{"formula": "H diffusion along the Σ = 5 symmetrical [001] tilt boundary on the (310) plane in body-centred cubic W", "xc": "DFT-PBEsol", "remark": "the same calculation in r2SCAN missed its lab check", "activation energy including any defect formation (along [001]) [eV]": 0.41, "activation energy including any defect formation (along [1-30]) [eV]": 0.64, "activation energy in the easiest direction minus the bulk's [eV]": 0.21, "activation energy in the easiest direction minus the bulk's, plus the segregation energy [eV]": -0.87}